Simulation summary

PBEsol predicts that the (111) surface of Au (Fm-3m) (14.1 Å film) has a WF of 5.2 eV. Experiment gives it a work function of 5.31 eV (fcc, (111) face). PBE0@PBE gives a 2D sheet of MoSTe (Cm) (1 layer) an ionization energy of 5.6 eV.